InAl2GaP4 (Pmm2) / PBEsol+D3(BJ) / energy of mixing from InGa3P4 and InAl3P4 in the Pmm2 structure: -0.114 meV/atom
AlGa<sub>2</sub>InP<sub>4</sub> (Pmm2) / HSE06 / energy of mixing from InGa3P4 and InAl3P4 in the Pmm2 structure: 2.717 meV/atom